Calculated properties

At the SevenNet-0+D3(BJ) (machine-learned potential) level, lithium metazirconate (Li₂ZrO₃) (space group Cmmm, no. 65) shows a minimum optical phonon frequency ω_min at the Γ point (imaginary modes negative) of 185.6 cm-1.
According to DFT (PBEsol), LuScO₂ (space group R3̄m, no. 166) has a minimum optical phonon frequency ω_min at the Γ point (imaginary modes negative) of 126.6 cm-1.
According to MACE-MPA-0 (machine-learned potential), CsAgOsO₄ (space group I4̄, no. 82) has a minimum optical phonon frequency ω_min at the Γ point (imaginary modes negative) of 43.60 cm-1.
According to r2SCAN meta-GGA, Pt₄AlGa₃Ge₄ (space group P4̄3m, no. 215) (-2% strain applied along the [001] axis) has a minimum optical phonon frequency ω_min at the Γ point (imaginary modes negative) of 81.79 cm-1.
At the r2SCAN meta-GGA level, NaFePb₂O₆ (space group R3, no. 146) shows a minimum optical phonon frequency ω_min at the Γ point (imaginary modes negative) of 91.61 cm-1.
According to r2SCAN meta-GGA, ZrAgAu₄ (space group F4̄3m, no. 216) has a minimum optical phonon frequency ω_min at the Γ point (imaginary modes negative) of -43.32 cm-1.
At the GFN1-xTB (tight binding) level, In2Al2P3As (space group R3m) (+1.5% biaxial strain in the (0001) plane) shows a minimum optical phonon frequency ω_min at the Γ point (imaginary modes negative) of 23.92 cm-1.
According to DFT (PBEsol), Ga5As4Sb (space group I-4m2) has a minimum optical phonon frequency ω_min at the Γ point (imaginary modes negative) of 48.21 cm-1.